DFT results

Formula  Symmetry  Case  Functional  Remark  Result
AlN (0001) face with adsorbed fluorine (F/top-layer Al atomic ratio = 0.75)  -  surface Al atom (bonded to 3 N and F; 1.9 Å below the adsorbate-free surface's top heavy atom; one of 2 alike) beside reacted SiCl4 (split into Cl3Si (on F) and Cl (on Al)), at a coverage of 1.00/nm²  r2SCAN ΔSCF on r2SCAN+rVV10 geometries  its lab check passed, but had no case like this; the slab has an unscreened polarization field; the slab's own field lowers the top's lines by roughly 0.55 eV against the substrate's; its calibration, in a metal, may not carry over; other products may be lower  Al 2p3/2 core-level binding energy (CLBE, from the surface's pre-adsorption vacuum level, aligned to one measured peak) 80.81 eV
gas-phase dissociative electron attachment e⁻ + HfCp(NH2)2 → Hf(NH2)2 + Cp⁻  -  -  PBE0-D3(BJ)//ωB97X-D3(BJ)  not checked against measurements; the spin-orbit correction may lower a closed shell slightly too much  Eth (thermochemical, 0 K) 2.63 eV
SiF4 on the (111) surface of iridium  -  -  rev-vdW-DF2  this method missed its lab check on binding energies  harmonic-oscillator adsorption free energy at 10 Pa, 200 °C 0.86 eV; harmonic-oscillator adsorption free energy at 10 Pa, 300 °C 1.07 eV; harmonic-oscillator adsorption free energy at 10 Pa, 400 °C 1.27 eV
pair of neutral Mg and Fe atoms in vacuum  -  lowest potential curve found, separated-atom asymptote set to zero  scalar-relativistic r2SCAN  not checked against measurements  V(r = 1 Å) 56.37 eV; V(r = 1.1 Å) 35.39 eV; V(r = 1.2 Å) 22.78 eV; V(r = 1.3 Å) 15.04 eV; V(r = 1.4 Å) 10.18 eV; V(r = 1.5 Å) 7.043 eV
gaseous S2F10⁺  -  doublet, cation of: disulfur decafluoride  ωB97X-D3(BJ)  -  shortest S–F bond length 1.510 angstrom; maximum bond length d_max(S–F) 1.556 angstrom; interatomic distance d(S-S) 2.866 angstrom
tetragonal BaMg2Ge2  I4/mmm, no. 139  r2SCAN-optimized geometry  r2SCAN + Boltzmann transport with a constant mean free path  this method missed its lab check; the mean Hall coefficient's sign depends on the scattering that is assumed; the bands' parts of the mean Hall coefficient nearly cancel, so unequal scattering could change even its sign  ordinary Hall coefficient R0 at 295 K in a weak field parallel to a (negative for electron-like carriers) 1.19 ×10⁻¹⁰ m³/C; 295 K low-field ordinary Hall coefficient (B along c, electrons negative, holes positive) -4.99 ×10⁻¹⁰ m³/C; directional mean of the ordinary Hall coefficient for ωcτ ≪ 1 at 295 K (RH < 0 for electrons) -0.868 ×10⁻¹⁰ m³/C
gas-phase dissociation Ru(dmbd)⁺ → Ru⁺ + dmbd  -  dmbd: 2,3-dimethylbutadiene  ωB97M-V//ωB97X-D3(BJ)  not checked against measurements; unsure, as CCSD(T) disagrees; an atom's spin-orbit lowering may be too small  dissociation energy at 0 K 3.21 eV
aqueous oxidation of the Si-Si bond of SiH2(OH)-SiH2BH3⁻ (a cluster model of boron-doped silicon) by peracetic acid  -  3 additional explicit water molecules, 1 M etchant, stepwise oxidation  ωB97M-V/C-PCM//B3LYP-D4  this method missed its lab check  ΔG of the reactant complex vs. separated reactants (25 °C) 21.4 kJ/mol; first transition-state free energy referenced to the reactants at infinite separation (silicon–oxygen bond formation, 25 °C) 97.8 kJ/mol; Gibbs free energy of the intermediate (adduct) relative to the separated reactants at 25 °C 43.6 kJ/mol; Gibbs energy of the second transition state relative to the separated reactants (2 Si-O bonds form, Si-Si breaks and O-O breaks, 25 °C) 99.2 kJ/mol; G(product complex) − G(separated reactants) at 25 °C -521.4 kJ/mol